compound, symmetry, system, functional, directional harmonic mean hole mass ⟨1/mh*⟩⁻¹ [mₑ]
2H-plumbous iodide, No. 164, -1.2% biaxial strain in the (0001) plane, DFT-LDA, 0.564
Mg₃Zn₂O₅, No. 139, -, DFT (PBE), 0.895